Compound	Symmetry	Case	Functional	Result
In2GaPAs2	Imm2, No. 44	-	PET-OMAD-S (machine-learned potential)	frequency of the lowest Γ-point optical mode (negative values denote imaginary frequencies) 50.38 cm^-1; κ_l,avg (300 K) 16.18 W/(m K); average lattice thermal conductivity of the isotopically pure crystal at 300 K 16.23 W/(m K)
NaRa2O6Br	Fm-3m	-	r2SCAN+D3(BJ)	frequency of the lowest Γ-point optical mode (negative values denote imaginary frequencies) 96.08 cm^-1; average electronic part of the relative permittivity 3.678; long-wavelength index of refraction (isotropic average) 1.918; birefringence (n_e − n_o) 0.000
AgCuF6	P312, No. 149	+2.4% shear deformation between [11-20] and [1-100]	PET-OMat-S (machine-learned potential)	frequency of the lowest Γ-point optical mode (negative values denote imaginary frequencies) 126.8 cm^-1
NiAu2Zn	I-4m2	-	MACE-MPA-0 (machine-learned potential)	frequency of the lowest Γ-point optical mode (negative values denote imaginary frequencies) 83.54 cm^-1
ZrNbGe2Sb2	P4mm, No. 99	-	PET-OMat-S (machine-learned potential)	frequency of the lowest Γ-point optical mode (negative values denote imaginary frequencies) 98.31 cm^-1
inverse perovskite La3InO	-	at 0.5 GPa	r²SCAN	frequency of the lowest Γ-point optical mode (negative values denote imaginary frequencies) 87.85 cm^-1
AgIn3P2Se2	P-4m2, No. 115	-	GGA-PBEsol	frequency of the lowest Γ-point optical mode (negative values denote imaginary frequencies) 29.73 cm^-1
Sr3Sn2O7	Cmmm, No. 65	lattice fixed to that of Ba3Sn2O7	r²SCAN	frequency of the lowest Γ-point optical mode (negative values denote imaginary frequencies) -35.83 cm^-1; average electronic part of the relative permittivity 3.665; long-wavelength index of refraction (isotropic average) 1.914
KPN2	Fd-3m, No. 227	-	PET-MAD-S 1.6 (machine-learned potential)	frequency of the lowest Γ-point optical mode (negative values denote imaginary frequencies) -192.3 cm^-1
Ga4BAs5	I-4m2, No. 119	-2% [100] uniaxial strain	r²SCAN	frequency of the lowest Γ-point optical mode (negative values denote imaginary frequencies) 64.05 cm^-1
NbVW2	P4/mmm	-	r²SCAN	frequency of the lowest Γ-point optical mode (negative values denote imaginary frequencies) 107.5 cm^-1; basal-plane resistivity due to electron-phonon scattering at 300 K 6.926 μΩ cm; phonon-limited resistivity along the c axis at 300 K 7.558 μΩ cm; electron-phonon mass enhancement parameter λ 0.402; electronic MFP λ_e (T = 300 K) 10.21 nm
MnAl	Pm-3m	+2% biaxial strain in the (111) plane, other dimensions held	r²SCAN	frequency of the lowest Γ-point optical mode (negative values denote imaginary frequencies) 280.9 cm^-1